Task: estimate the LDA result for orthorhombic Ba4PBr5 in Immm.
Answer: electron effective mass 0.44 electron masses

Q: What does HSE06 give for rhombohedral MoY3O6 in R-3?
A: The electron effective mass is 0.62 electron masses.

Task: estimate the r2SCAN result for YSc2In3N6 in P-3m1.
Answer: electron effective mass 0.41 electron masses

Task: estimate the r2SCAN result for AgAlSe2O8 in C2/m.
Answer: electron effective mass 0.46 electron masses

Q: What does LDA (VWN) give for hexagonal GaKO2 in P6_3/mmc?
A: The electron effective mass is 0.32 electron masses.

Task: estimate the rVV10 result for monoclinic ZrTiS3Se in Cm (remark: doubtful: the gap is so narrow that the bands may be inverted).
Answer: electron effective mass 0.65 electron masses

Task: estimate the MN15-L result for monoclinic Ca4P2IBr in P2/m (remark: doubtful).
Answer: electron effective mass 0.45 electron masses

Q: What does rVV10 give for ZrSn2S3Se3 in P3m1?
A: The electron effective mass is 0.46 electron masses.

Task: estimate the PBEsol result for tetragonal CdCuAgSiTe4 in I-4 (remark: doubtful: the gap is so narrow that the bands may be inverted).
Answer: electron effective mass 0.04 electron masses

Q: What does LDA give for cubic Sn3P4 in P-43m?
A: The electron effective mass is 0.28 electron masses.

Q: What does HSEsol give for rhombohedral Mg4HgSTe4 in R3m?
A: The electron effective mass is 0.14 electron masses.

Task: estimate the PBEsol result for trigonal TiSi3C4 in P3m1.
Answer: electron effective mass 1.03 electron masses

Q: What does r2SCAN give for tetragonal LaSbO4 in I4_1/a?
A: The electron effective mass is 0.48 electron masses.

Task: estimate the r2SCAN result for SrAg2Se2 in P-3m1.
Answer: electron effective mass 0.13 electron masses

Q: What does r2SCAN give for trigonal OsSr2O6 in P-3 (remark: doubtful)?
A: The electron effective mass is 1.06 electron masses.

Task: estimate the r2SCAN+rVV10 result for rhombohedral Al5PAsSb3 in R3m.
Answer: electron effective mass 0.17 electron masses

Q: What does TASK give for Rb2K2CdBi2 in R-3m?
A: The electron effective mass is 0.31 electron masses.

Task: estimate the MS-B86bl result for monoclinic BiMgS2Br in C2/m.
Answer: electron effective mass 0.44 electron masses

Q: What does BEEF-vdW give for CaGe3S4 in Pm?
A: The electron effective mass is 0.82 electron masses.

Q: What does r2SCAN give for Sr3TaN3 in Cmcm?
A: The electron effective mass is 0.78 electron masses.

Q: What does rev-vdW-DF2 give for orthorhombic Sn2SSe3 in Pmn2_1 (remark: doubtful: the gap is so narrow that the bands may be inverted)?
A: The electron effective mass is 0.26 electron masses.

Q: What does TPSS give for trigonal TiSi2C3 in P3m1 (remark: doubtful)?
A: The electron effective mass is 1.02 electron masses.

Task: estimate the TASK result for trigonal HgHfS2 in P3m1.
Answer: electron effective mass 0.54 electron masses

Task: estimate the LDA result for monoclinic Zn3SeTe2 in Cc.
Answer: electron effective mass 0.08 electron masses

Q: What does TASK give for K2H6SiO6 in R-3?
A: The electron effective mass is 0.51 electron masses.

Task: estimate the LAK result for rhombohedral Mg3Ba3Sb2AsH3 in R3.
Answer: electron effective mass 0.43 electron masses

Q: What does rVV10 give for monoclinic Sc3YS6 in Cm (remark: doubtful)?
A: The electron effective mass is 0.67 electron masses.

Q: What does vdW-DF2 give for orthorhombic Zn2CdMgO4 in Pmm2?
A: The electron effective mass is 0.17 electron masses.

Task: estimate the PBEsol result for monoclinic YAcNa2Se4 in P2/m (remark: doubtful).
Answer: electron effective mass 0.50 electron masses

Task: estimate the TASK result for trigonal ScLiTe2 in P-3m1.
Answer: electron effective mass 0.67 electron masses

Q: What does PBEsol give for tetragonal Al4PAs2Sb in I-4 (remark: doubtful)?
A: The electron effective mass is 0.28 electron masses.

Q: What does TASK give for orthorhombic HgAg2SiO4 in Pmn2_1?
A: The electron effective mass is 0.39 electron masses.